{"formula": "ordered Zn₀.₇₅Cd₀.₂₅As₂", "sg": "C222", "case": "neutral missing As atom (V_{As}) (next to 2 As, 1 Cd and 1 Zn), relative to the pure elements, supercell of 24 atoms", "xc": "r2SCAN", "formation energy E_f [eV]": 1.69}
{"formula": "RhSi", "sg": "P21/c", "case": "(010) surface, 9.2 Å film", "xc": "PBE", "surface energy σ [J/m²]": 1.71}